{"compound": "Rh5Pd", "space_group": "P-3m1", "method": "HISS", "calculated Eg [eV]": 0.00}
{"compound": "Ti4MoGeSi2", "space_group": "Imm2", "method": "HISS", "calculated Eg [eV]": 0.00}
{"compound": "ordered Cs0.5K0.5SnAs", "space_group": "P3m1", "method": "HSEsol", "calculated Eg [eV]": 0.60}
{"compound": "NaBiW2S8", "space_group": "C2/m", "method": "HSE06", "calculated Eg [eV]": 0.89}
{"compound": "ordered KTa0.5Nb0.5O3", "space_group": "Cm", "system": "+1% uniaxial strain along [001]", "method": "DD-r²SCANH", "calculated Eg [eV]": 4.11, "experiment": "unstrained KTa0.5Nb0.5O3 (alloy): band gap 3.6 eV"}
{"compound": "CoPt7", "space_group": "Fm-3m", "system": "+2% biaxial strain in the (001) plane", "method": "LDA", "calculated Eg [eV]": 0.00}
{"compound": "Ba3SrNb2O9", "space_group": "P-3m1", "method": "DD-r²SCANH", "calculated Eg [eV]": 5.23}
{"compound": "BaVO2H", "space_group": "P4/mmm", "method": "HSE06", "remark": "doubtful", "calculated Eg [eV]": 1.15}
{"compound": "L10 FeNi", "space_group": "P4/mmm", "method": "PBEsol+DMFT", "calculated Eg [eV]": 0.00}
{"compound": "In6GaP7", "space_group": "R3", "method": "HSE06", "calculated Eg [eV]": 1.55}
{"compound": "LaLuAl2O6", "space_group": "P-3m1", "method": "TASK", "calculated Eg [eV]": 5.32}
{"compound": "PdSiTe", "space_group": "Pca21", "system": "+3% biaxial strain in the (100) plane", "method": "r2SCAN", "calculated Eg [eV]": 0.00}
{"compound": "Sn5GeSe6", "space_group": "C2/m", "method": "HSE06", "calculated Eg [eV]": 0.00}
{"compound": "GeSb4S7", "space_group": "P-3m1", "system": "-0.75% biaxial strain in the (0001) plane", "method": "HSE06", "calculated Eg [eV]": 0.78}
{"compound": "Ni7Pd2", "space_group": "P-62m", "method": "PBEsol", "calculated Eg [eV]": 0.00}
{"compound": "Zn4AlGaO7", "space_group": "P63/mmc", "method": "PBEsol+D3", "calculated Eg [eV]": 1.36}